{"compound": "Fe1 Mg1 Ni1 O6 Ru1", "space_group": "R3", "method": "r2SCAN", "E_hull (compound itself excluded from the hull) [meV per atom]": 23}
{"compound": "Bi2TeSe6", "space_group": "R-3m", "method": "r2SCAN+rVV10", "E_f [eV atom⁻¹]": -0.11}
{"compound": "Cr1 Nb4 S16 Ta19", "space_group": "Pm", "method": "r2SCAN+rVV10", "density ρ [g/cm^3]": 10.09, "E_hull (compound itself excluded from the hull) [meV per atom]": 43, "cohesive energy [eV atom⁻¹]": 6.82, "N(E_F) [per eV per atom]": 0.20}
{"compound": "Ga10 La2 Mn1", "space_group": "I4/mmm", "method": "PBEsol", "shear modulus [GPa]": 31, "tensile modulus [GPa]": 82}
{"compound": "Hg4 Po3 Te1", "space_group": "Pm", "method": "r2SCAN+rVV10", "magnetic moment [μ_B/atom]": 0.00}
{"compound": "B2 Ni2 Tc1", "space_group": "C2/m", "method": "r2SCAN", "mean atomic volume [Å^3/atom]": 9.1}
{"compound": "Mg1 Nb1 O3", "space_group": "R3c", "system": "double counting: following, bands: r2scan, kelvin: 600", "method": "r2SCAN+DMFT at 600 K, paramagnetic", "DMFT-calculated electronic gap of the paramagnet [eV]": 0.0}
{"compound": "Rh2Pd3Bi4", "space_group": "Pmm2", "method": "r2SCAN+rVV10", "magnetic moment [μ_B/atom]": 0.00}